{"compound": "Rh2Se3", "space_group": "R-3c", "method": "r²SCAN", "cell volume per atom [Å3/atom]": 19.0}
{"compound": "indium(II) telluride", "space_group": "#225", "method": "r²SCAN+rVV10", "lowest principal plasma energy [eV]": 6.80, "flat-surface absorptance averaged over the solar spectrum [%]": 38, "−ε′/ε″ (532 nm)": 0.00, "reflectivity at 532 nm [%]": 50, "visible light transmission (VLT) at 10 nm film thickness [%]": 29}
{"compound": "LiVN2", "space_group": "#166", "method": "r²SCAN", "ΔEf [eV per atom]": -0.93}
{"compound": "bismuth triselenide", "space_group": "#70", "experiment": "Bi2Se3 (R-3m): density 7.27 g/cm³ (solid at its melting point), cohesive energy 2.62 eV per atom (heats of formation)", "method": "r²SCAN+rVV10", "mass density [g/cm^3]": 7.08, "signed distance to the hull of all other phases (positive above) [meV per atom]": 26, "cohesive energy (E_coh) [eV per atom]": 3.05}